First-principles data

With r²SCAN ΔSCF on r²SCAN+rVV10 geometries, we obtain for a surface N atom (bonded to 2 H and 3 Ti; donating an H bond to Cl; 0.2 Å above the adsorbate-free surface's top heavy atom) beside reacted HCl (split into Cl (with no bond to the surface) and H (on N)) on TiN(111) with NH adsorbed at 100% of the lattice positions that the next N atoms would occupy (coverage 1.08 per nm²) (remark: its lab check passed, but had no case like this; an idealized termination; other products may be lower) a N 1s core-level binding energy relative to E$_F$ (calibrated against one experimental peak) of 397.71 eV, a XPS chemical shift of N 1s from the substrate component of 0.49 eV, a N 1s initial-state shift vs. the substrate line of -0.54 eV and a final-state relaxation term in BE(N 1s) − BE(substrate N 1s) of 1.03 eV.

With PBEsol ΔSCF on r²SCAN+rVV10 geometries, we obtain for a surface N atom (bonded to 3 Ga, and to Al of the adsorbate; 0.1 Å above the adsorbate-free surface's top heavy atom) beside intact adsorbed AlMe3 on bare (10$\bar{1}$0) face of GaN (coverage 1.01 per nm²) (remark: its lab check passed, but had no case like this; partly dissociated, with a bond stretched by over 18%; at best metastable, as a reacted form is lower) a N 1s core-level binding energy (CLBE, from the surface's pre-adsorption vacuum level, aligned to one measured peak) of 402.40 eV and a XPS chemical shift of N 1s from the substrate component of 0.32 eV.

Calculations on a surface N atom (bonded to 2 Si, and to C of the adsorbate; 0.3 Å below the adsorbate-free surface's top heavy atom) beside reacted dicobalt hexacarbonyl tert-butylacetylene (split into C12H9Co2O6 (on N and Si) and H (on N)) on clean β-Si$_3$N$_4$(0001) surface (coverage 0.67 per nm²) with PBEsol ΔSCF on r²SCAN+rVV10 geometries (remark: its lab check passed, but had no case like this; the surface is metastable, as it has a lower form; other products may be lower) yield a N 1s core-level binding energy (CLBE, from the surface's pre-adsorption vacuum level, aligned to one measured peak) of 403.63 eV and a XPS chemical shift of N 1s from the substrate component of 0.82 eV.

Calculations on an N atom (bonded to 3 H, and to Al of the surface) of intact adsorbed NH3 on bare non-crystalline Al$_2$O$_3$ (coverage 0.90 per nm²) with r²SCAN ΔSCF on r²SCAN+rVV10 geometries (remark: one small patch, and a learned potential made the glass) yield a N 1s core-level binding energy (CLBE, from the surface's pre-adsorption vacuum level, aligned to one measured peak) of 407.71 eV.